First-principles data

Compound  Space group  Case  Functional  Result
MgAl2SnO6  R3  +1.5% biaxial strain in the (0001) plane, other dimensions held  MACE-MPA-0 (machine-learned potential)  E_strain 6.468 meV per atom; average in-plane stress (tensile positive) 6.659 GPa
shcherbinaite (V2O5)  -  biaxially strained by -1.5% in the (100) plane  DFT-r2SCAN  E_strain 2.151 meV per atom; average in-plane stress (tensile positive) -1.875 GPa
tetragonal Ti4Fe  I4/m, No. 87  (001) plane strained biaxially by +1.6%, remaining dimensions unchanged  MACE-MPA-0 (machine-learned potential)  E_strain 7.129 meV per atom; average in-plane stress (tensile positive) 4.507 GPa
monoclinic SbS2  C2/m, No. 12  biaxially strained by -0.5% in the (001) plane  r2SCAN+D3(BJ)  E_strain 0.356 meV per atom; average in-plane stress (tensile positive) -0.494 GPa
anatase-type ZrO2  I4_1/amd, No. 141  biaxially strained by -1.2% in the (110) plane  DFT-r2SCAN  E_strain 2.469 meV per atom; average in-plane stress (tensile positive) -2.153 GPa
K3TaSeTe3  R3m  +1.6% uniaxial strain along [1-100]  DFT-PBEsol  E_strain -0.253 meV per atom; axial stress under uniaxial loading (tensile positive) -0.137 GPa
InGa2N3  P3m1  +1.2% biaxial strain in the (0001) plane  SevenNet-l3i5 (machine-learned potential)  E_strain 3.725 meV per atom; average in-plane stress (tensile positive) 3.708 GPa
LaIrZn  P-6m2  +0.8% uniaxial strain along [1-100]  PET-MAD-S 1.6 (machine-learned potential)  E_strain -0.258 meV per atom; axial stress under uniaxial loading (tensile positive) -0.414 GPa
trigonal YAlN2  P3m1, No. 156  biaxially strained by -1% in the (10-10) plane  DFT-r2SCAN  E_strain 2.101 meV per atom; average in-plane stress (tensile positive) -2.230 GPa
trigonal MgZn2SeTe2  P3m1, No. 156  +3.6% strain applied along the [0001] axis  DFT-PBEsol  E_strain 7.870 meV per atom; axial stress under uniaxial loading (tensile positive) 2.637 GPa
rhombohedral CdGa4P4Se  R3m, No. 160  +1% [0001] uniaxial strain, lateral dimensions fixed  MACE-MPA-0 (machine-learned potential)  E_strain 0.950 meV per atom; axial stress under uniaxial loading (tensile positive) 1.356 GPa
Ge2SiN4  Fd-3m  +2% biaxial strain in the (111) plane  DFT-PBEsol  E_strain 14.75 meV per atom; average in-plane stress (tensile positive) 12.09 GPa